DFT results

- PtLi2H6 (Fm-3m): DFT-r2SCAN E_coh with spin-orbit coupling 2.91 eV/atom